Calculated properties

compound	case	method	remark	reaction energy from the separated reactants to the adsorbed products, with the surface annealed [eV]
bare Ru(0001) slab	reaction SiMe2(nBu)(NMe2) → SiMe2(nBu)* + NMe2* (SiMe2(nBu)(NMe2) = butyl(dimethylamino)dimethylsilane), 1.01 nm² surface unit cell	r2SCAN+rVV10	not checked against measurements	-2.39